Simulation summary

compound & space group & system & functional & remark & weak-field ordinary Hall coefficient at 295 K with the magnetic field along the a axis [×10⁻¹⁰ m³/C] & ordinary weak-field Hall coefficient at 295 K with the field along the c axis (negative for electron-like carriers) [×10⁻¹⁰ m³/C] & 295 K ordinary Hall coeff. (low field, avg. over directions, − for electrons, + for holes) [×10⁻¹⁰ m³/C] \\
\hline
InNi$_2$La$_2$ & P4/mbm, no. 127 & r²SCAN geometry & HSE06 + Boltzmann transport with a constant relaxation time & the same calculation in r2SCAN missed its lab check on Hall coefficients for a constant mean free path; the mean Hall coefficient's sign depends on the scattering that is assumed & 1.06 & -0.103 & 0.670 \\